DFT results

HfO<sub>2</sub>(-111) (monoclinic, hydroxylated, 2.3 terminal OH nm⁻² + 2.3 bridging OH nm⁻²), surface Hf atom (bonded to 6 O, and to F of the adsorbate; 1.8 Å below the adsorbate-free surface's top heavy atom) beside intact adsorbed XeF2, 0.76 nm⁻² coverage by r²SCAN on r²SCAN+rVV10 geometries (remark: at best metastable, as a reacted form is lower) → Bader charge of Hf (ground state) 2.67 e, Bader charge of Hf (with the core hole, counting its charge) 2.82 e
(0001)-oriented β-Si<sub>3</sub>N<sub>4</sub> with surface concentrations of 6.0 × 10¹⁴ OH/cm² and 6.0 × 10¹⁴ NH/cm², Hf atom (in C8H25HfN4; bonded to 4 N, and to O of the surface) of reacted Hf(NMe2)4 (turned into C8H25HfN4 (with H from the slab, on O)), 0.67 nm⁻² coverage by r²SCAN on r²SCAN+rVV10 geometries (remark: the surface is metastable, as it has a lower form; other products may be lower) → Bader charge of Hf (ground state) 2.40 e, Bader charge of Hf (with the core hole, counting its charge) 2.40 e, adsorbate's gain of Bader electrons with the core hole (which overstates the charge transfer) 0.14
α-cristobalite SiO2(101) with 4.9 single silanols per nm², Hf atom (in C10H12HfLaO3; bonded to 3 O, and to 2 O of the surface) of the adsorbed product of the step Hf-O-H* + LaCp3 → Hf-O-La(C5H5)2* + CpH (earlier: HfCl4 binds at O-H and loses Cl as HCl, then H2O replaces the grafted group's Cl with OH, releasing HCl (three times)), coverage 0.61 per nm² by r²SCAN on r²SCAN+rVV10 geometries (remark: the product may have lower forms; less sure, as electrons probably drifted into a level that the hole pulls down) → Bader charge of Hf (with the core hole, counting its charge) 2.75 e, adsorbate's gain of Bader electrons with the core hole (which overstates the charge transfer) 0.30